Crystal; Case; Method; Remark; Result
clean a-HfO2 surface; "reaction [C4H9S]* + Hf(NMe2)4 → NMe2* + [C4H9S]Hf(NMe2)3 (Hf(NMe2)4 = tetrakis(dimethylamido)hafnium) at a full inhibitor layer of butanethiol (bound by BuSH → C4H9S* + H*; 0.8 per nm²), 1.19 nm² cell"; optB88-vdW//r2SCAN+rVV10; "not checked against measurements; in the adsorbed product the ligand only bridges to the surface; one patch of a glass that a learned potential made"; reaction energy (from the separated reactants to the adsorbed products) -1.17 eV
bare W(110); "MoCl5 adsorbed on a full inhibitor layer of FC6H4NH2 (bound by FC6H4NH2 → C6H5NF* + ½ H2; 2.7 per nm²), less one molecule per cell,, 1.48 nm² cell"; r2SCAN+rVV10; -; "shortest distance from the molecule's Cl to the surface's W 2.46 Å; shortest distance from the molecule's Mo to the surface's W 2.58 Å; height of the precursor's Mo above the undisturbed layer's top heavy atom -0.9 Å; net Bader charge of the adsorbed molecule -1.73 e"